Simulation summary

PbSnGe2Te6 in #149 by LAK (remark: doubtful: it includes the strain energy of another functional's geometry) → enthalpy of mixing ΔH_mix from the P-31m end members SnGeTe3 and PbGeTe3 -38.55 meV/atom